r2SCANh predicts that Sb<sub>2</sub>Se<sub>2</sub>Te (space group R3m, no. 160) (-3% strain along the [0001] axis, no transverse cell relaxation) has a calculated minimum direct energy gap of 0.572 eV.
HSE06 gives Mg3ZnO4 (space group I4/mmm) a calculated minimum direct energy gap of 5.468 eV.